First-principles data

When orthorhombic NbIr2Ru (#63) is calculated with DFT-r2SCAN, the density of states within about 0.2 eV of the Fermi energy is 0.641 states/eV per atom.
When Ti4VIn3 (I4/mmm) is calculated with SG4, the volume is 17.5 A^3/atom.